Simulation summary

crystal, space group, functional, result
YAl3C3, P-31m, DFT (r2SCAN), heat of formation -0.28 eV atom⁻¹
KLa2AgTe4, P2/m, r²SCAN+rVV10, crystallographic density D_x 5.41 g/cc; decomposition energy (negative if stable) 33 meV/atom; crystal binding energy relative to isolated atoms 4.26 eV atom⁻¹